DFT results

* reaction Ni(dmap)2* → Ni(CH3N(CH3)CHCH(CH3)O)(dmap)* + H* on Ni/Si-terminated NiSi(111) precovered with 1.3 dmap per nm², 1.54 nm² cell, dmap: 1-dimethylamino-2-propoxide: harmonic transition-state theory on RPBE//rev-vdW-DF2 (remark: may be too fast, as any rise to the separated fragments isn't counted; further bonds break past the saddle) 200 °C forward rate constant, log10(k/s⁻¹) -4.8, 300 °C forward rate constant, log10(k/s⁻¹) -1.6, 400 °C forward rate constant, log10(k/s⁻¹) 0.7, common logarithm of the reaction probability per surface collision from the gas phase at 300 °C, layer blocking not included -1.5
* amorphous SiO2 with 4.1 Si-CH3 per nm², recoil ejection of Si(CH3)2 from the surface, kick along the outward normal to the group Si(CH3)2 as a whole, which has 2 Si-O bonds to the surface and whose Si lies 2.64 Å below the highest atom, 1.45 nm² cell at 0 K, one trajectory after a recoil of 15.83 eV, the departing fragment being the kicked atoms with any ligands that hung on them, less any that have broken away: r2SCAN molecular dynamics (remark: a learned potential made the glass) drag-back force on the escaping fragment at 7.45 fs 5.59 eV/Å, drag-back force on the escaping fragment at 15.94 fs 5.94 eV/Å, drag-back force on the escaping fragment at 24.02 fs 5.07 eV/Å, drag-back force on the escaping fragment at 35.1 fs 1.73 eV/Å, drag-back force on the escaping fragment at 46.32 fs 1.77 eV/Å, drag-back force on the escaping fragment at 57.96 fs 3.34 eV/Å
* 4H-SiC(0001), with one H on each top Si atom, surface Si atom (bonded to 3 C, and to F of the adsorbate; level with the adsorbate-free surface's top heavy atom; one of 2 alike) beside reacted ClF3 (split into ClF (with no bond to the surface) and 2 × F (on Si)), coverage 1.02 per nm²: HSE06 ΔSCF on r2SCAN+rVV10 geometries (remark: other products may be lower) Si 2p3/2 binding energy (referenced to the vacuum level of the adsorbate-free surface, calibrated to one measured line) 106.29 eV, Si 2p3/2 BE shift from the substrate signal 0.65 eV
* Si(111), with one H on each top Si atom, etch step (*Si)2SiI2 + I(g) → (*Si)SiI3 + *Si• (I• breaking the Si-Si back bond; once the site has reacted with 1 HI), 1.15 nm² cell: r2SCAN+rVV10 (remark: the path was followed in a higher electronic state; without the halogen atom's spin-orbit coupling) zero-point energy correction to the reaction energy, from separated reactants to product 0.00 eV
* amorphous multicomponent oxide with In, Ga and Zn cations in a mole ratio of 1:2:1, Zn atom (bonded to 4 O; 1.90 Å from the defect) at an O vacancy holding one H (charge +1; as H on metal; the missing O was bonded to 1 In and 2 Zn; nearest metals Zn at 1.9 Å, In at 1.9 Å, Zn at 1.9 Å, Ga at 3.5 Å and Ga at 3.7 Å): HSE06 on r2SCAN geometries (remark: such values missed their lab check; a learned potential made the glass; includes a lasting rearrangement of the glass) ⁶⁷Zn NMR quadrupolar coupling parameter C_Q -27.6 MHz
* rhombohedral LAO (space group R-3c, #167), H interstitial next to a Ca-for-La substitution, ground-state configuration in each charge state: DFT (r2SCAN) (remark: rough, as the host's stress is far from linear; the pair may not be bound; not checked against measurements) relaxation volume for q = -2, E_F at the VBM 4.5 Å3, relaxation volume in charge state -2 with the Fermi level at the conduction band minimum 6.4 Å3, gradient of formation energy against tensile biaxial strain, (001) plane, charge -2, p-type limit (E_F at VBM) -15 meV/%, minimum ∂E_form/∂ε over orientations, uniaxial tension along [100] with lateral relaxation, charge state -2, Fermi level at E_v -125 meV/%, strain coefficient of the formation energy (tension positive) for uniaxial loading along [100] with free lateral relaxation, most positive over orientations, charge -2, Fermi level at E_V 59 meV/%
* chlorinated m-HfO2(-111) with 9.2 Cl/nm², reaction Hf(OiPr)3* + Cl* + iPrOH(g) → Hf(OiPr)4* + HCl(g) at a top Hf atom (originally bonded to 4 O and 3 Cl), 1.31 nm^2 surface supercell: HSE06-D3(BJ)//r2SCAN+rVV10 (remark: not checked against measurements; a state may be metastable; includes the strain of a crowded layer; may include a rearrangement of the surface) reaction energy ΔE for taking up the ligand 0.80 eV
* gallium interstitial in amorphous TiB2, largest interstitial voids as initial sites, relaxed, arithmetic mean over sites: DFT (r2SCAN) (remark: a learned potential made the glass) Bader partial charge of gallium at the transition state of the lowest-activation-energy hop 0.09 e, Bader volume of Ga at the transition state of the easiest hop 14.0 Å3, Ga magnetic moment at the saddle point of the easiest hop 0 Bohr magnetons, distance from Ga to its nearest atom at the easiest hop's saddle 2.08 Å
* carbon interstitial near the interface of nitrided SiO2 on polar 4H-SiC surfaces, 2.2 Å into the amorphous SiO2 from interface 2, the C face, (000-1), of 4H-SiC against nitrided SiO2, bonded to 1 O + 1 Si at charge +2, bonded to 1 O + 2 Si at charge -2: hybrid DFT (HSE06) (remark: one site in one model; one charge is only metastable; includes a wider rearrangement of the stack; its rebonding leaves an atom further out short of a bond; the defect moves or rebonds away from this site; not converged with the cell's size; this method missed its lab check) (0/-1) charge transition level above the VBM of 4H-SiC 3.35 eV, (0/-1) level below E_C of 4H-SiC -0.22 eV, (0/-1) charge transition level above the a-SiO2 VBM 5.64 eV, trap level (0/-1) below E_C of a-SiO2 1.83 eV, (0/-2) charge transition level above the VBM of 4H-SiC 3.26 eV, (0/-2) level below E_C of 4H-SiC -0.13 eV
* Si-terminated IrSi(011) slab with H substituted at one Si site 1.5 Å below the surface, axis setting b < a < c, H sits beside the vacancy centre, formation of the vacancy included: r2SCAN+rVV10 on rescaled rev-vdW-DF2 geometries (remark: the same calculation in rev-vdW-DF2 missed its lab check on pure metals) substitution energy of H for Si, H from gaseous ½ H2, Si returned to solid Si 2.70 eV
* amorphous multicomponent oxide with In, Ga and Zn cations in a mole ratio of 3:2:1, O atom (neighbours Ga at 1.85 Å (which has 5 O), Ga at 2.04 Å (5 O), Zn at 2.05 Å (5 O), In at 2.15 Å (6 O)), defect-free, melt-quenched sample 4, broadened by 1 eV, energy scale aligned to the experimental peak of ZnO: LAK with a full core hole on r2SCAN geometries (remark: not checked against measurements; a learned potential made the glass) O K-edge absorption cross section at the 1st of 3 peaks 1.16 Mb, X-ray absorption cross-section σ at the 2nd of 3 O K-edge peaks 0.84 Mb, maximum cross-section of the 3rd of 3 peaks in the O K-edge absorption spectrum 0.97 Mb
* α-PdCl2(110), reaction Pd* + 2 Cl* + N2H4(g) → Pd vacancy + PdCl2(N2H4)(g) at a top Pd atom (originally bonded to 4 Cl), 1.55 nm² cell: r2SCAN+rVV10 (remark: not checked against measurements) overall energy of reaction per atom etched 3.19 eV
* Mo diffusion along the Σ13 (31-40)[0001] symmetric tilt grain boundary in hcp Ru: RPBE (remark: the same calculation in r2SCAN missed its lab check) E_m(Mo_Ru–V_Ru) along [0001] 1.50 eV, E_m(Mo_Ru–V_Ru) along [5-720] 1.55 eV, E_m^[0001] (Mo interstitial/interstitialcy) 0.91 eV, E_m^[5-720] (Mo interstitial/interstitialcy) 1.96 eV
* H-capped Ge(111) (every first-layer Ge bearing a single H), ordered monolayer of the alkyne C8H6 (Ge-H* + R-C≡CH → Ge-CH=CHR*, R = phenyl), 2-molecule cell, 4.81 molecules/nm²: rev-vdW-DF2 (remark: this kind of calculation missed its lab check) z_max(molecules) − z_max(uncoated surface), excluding H atoms 7.0 Å
* amorphous In-Ga-Zn oxide (In:Ga:Zn = 1:3:6), O atom (bonded to 1 In and 3 Zn; 2.82 Å from the defect) at interstitial H (charge +1; as a hydroxyl; nearest metals Zn at 2.4 Å, Zn at 2.4 Å, Zn at 2.6 Å, Ga at 2.8 Å and Zn at 2.8 Å): HSE06 on r2SCAN geometries (remark: such values missed their lab check; a learned potential made the glass; includes a lasting rearrangement of the glass) electric quadrupole coupling constant C_Q of the O-17 nucleus -2.46 MHz
* interstitial O near the interface of Al2O3 on cation-terminated In0.5Ga0.5As(001), 9.0 Å into the In0.5Ga0.5As from interface 2, the lower cation-terminated (001) face of In0.5Ga0.5As against Al2O3, bonded to 1 As + 1 Ga at charge 0, bonded to 2 Ga + 2 In at charge -2: hybrid DFT (HSE06) (remark: one site in one model; its depth differs with its charge) spin-only total magnetic moment of the supercell, charge state -2 0.00 Bohr magnetons, d(O–Ga), shortest bond of the O atom, q = -2 1.953 Å, IAO charge on the oxygen atom (q = -2) -0.83 e
* solid CoO (space group Fm-3m), etch reaction CoO(s) + 2 CF3COOH(g) → Co(CF3COO)2(g) + H2O(g): rev-vdW-DF2//r2SCAN+rVV10 (remark: only r2SCAN+rVV10 has a lab check's verdict) overall energy of reaction per atom etched 1.02 eV
* amorphous Ga-Zn oxide (Ga:Zn = 1:5), O atom (bonded to 1 Ga and 3 Zn; 2.43 Å from the defect) at an O vacancy holding one H (charge -1; as H on metal; the missing O was bonded to 1 Ga and 3 Zn; nearest metals Ga at 1.6 Å, Zn at 1.7 Å, Zn at 2.1 Å, Zn at 2.2 Å and Zn at 3.0 Å): LAK on r2SCAN geometries (remark: such values missed their lab check; a learned potential made the glass; it may ionize in a larger cell; metals trap two of the electrons, and in HSE06 such forms are almost never as stable as charge +1) electric quadrupole coupling constant C_Q of the O-17 nucleus -3.14 MHz
* ZrO2:Ce (Pca2₁, Ce on 6.25% of cation sites), (001)-oriented film at +3% epitaxial strain, biaxial, one Zr30Ce2O64 special quasirandom structure, uniform switching in which polar layers become spacers and vice versa: DFT (r2SCAN) (remark: not checked against measurements) polarization reversal barrier 2.3 meV per formula unit, energy difference between the reversed and initial states at fixed dopant positions 0.0 meV per formula unit, P_sp (half the switching charge along c) 33.8 μC/cm2
* W(CH3)6 + HCOOH → W(HCOO)(CH3)5 + CH4 TS (protolysis, gas phase), singlet-state reaction: ωB97X-D3(BJ) H-C distance (forming bond) 1.42 Å, MBO of the forming H–C bond 0.39
* the reaction TiF4(g) + 11/4 Si3H8(g) → TiSi2(s) + 1/2 SiF2(g) + 3 SiH3F(g) + H2(g) + 11/4 SiH4(g): RPBE//rev-vdW-DF2 (remark: this method missed its lab check, putting depositions too far uphill) ΔE_elec of reaction 0.19 eV, thermodynamic driving force as ΔG of reaction at 200 °C, each gas at 1 bar -1.51 eV, thermodynamic driving force as ΔG of reaction at 300 °C, each gas at 1 bar -1.83 eV, thermodynamic driving force as ΔG of reaction at 400 °C, each gas at 1 bar -2.14 eV
* clean (10-10) surface of GaN, reaction C3H8(g) → CH(CH3)2* + H* (dissociative adsorption; CH(CH3)2 goes to the Ga atom and H to the N atom) at two top atoms that face each other across a trough (bare Ga and bare N), periodic surface cell, 1.32 nm²: HSE06-D3(BJ)//r2SCAN+rVV10 (remark: r2SCAN+rVV10 missed its lab check on barriers) energy barrier measured from the adsorbed state 0.83 eV, apparent barrier referenced to separated reactants 0.28 eV, reverse barrier height E_b,rev 1.47 eV, E_a,overall (largest energy increase from any state to a later one) 0.83 eV
* a free-standing (110) film of 6 cation layers cut from tetragonal (P42/nmc) Hf0.5Zr0.5O2, indexed on a 3.6 × 3.6 × 5.2 Å cell, Hf and Zr in alternate planes, with 1 × (3 O replaced by 2 N) on each face per 26 Å² cell: LDA on r2SCAN+rVV10 geometries (remark: not checked against measurements; the bare film is only metastable; it may have no barrier to the lower form; only metastable) ΔE_rxn for the bare film reacting with NH3 to release H2O, per 3 O exchanged for 2 N (negative = exothermic) 4.860 eV
* ZrN (space group Fm-3m), dissolved Os, rich limits set by the pure elements or spontaneous vacancies, ignoring other compounds: PBEsol on r2SCAN geometries (remark: the same calculation in r2SCAN missed its lab check) Zr-rich equilibrium activation enthalpy of diffusion via V_N, with its most stable site as the zero of energy 3.13 eV, activation energy for N-vacancy-mediated diffusion at equilibrium under N-rich conditions, referenced to the most stable site 11.39 eV